First-principles data

An O atom (bonded to 2 Ga and 1 Zn at 1.82 to 1.99 Å) in InGaZnO4 in a low-density amorphous state at 4.75 g/cm³ (non-defective cell, melt-quench realization 3) was studied in HSE06 on r²SCAN geometries (remark: such values missed their lab check; a learned potential made the glass), where its ¹⁷O quadrupole coupling constant (C_Q) equals 5.07 MHz.